We ran HSE06 on TiBa2Se4 (I4/mmm, tetragonal) and found that its theoretical least direct gap is 0.47 eV, its theoretical band gap with spin-orbit coupling is 0.16 eV and its theoretical least direct gap with spin-orbit coupling is 0.33 eV. We ran HSE06 on Sn2Ni2NbLa (Pmn2_1, orthorhombic) and found that its theoretical least direct gap is 0.52 eV, its theoretical band gap with spin-orbit coupling is 0.34 eV and its theoretical least direct gap with spin-orbit coupling is 0.43 eV.